First-principles data

RPBE on rescaled r2SCAN geometries predicts that a self-supporting film (orientation (111), thickness 0.22 nm) of rhodium (Rh) (space group Fm-3m) (thickness of 1 atomic plane) has a largest atomic moment, m<sub>max</sub> of 1.24 Bohr magnetons and a net magnetic moment per 1-atom cell (sum of atomic moments) of 1.24 Bohr magnetons.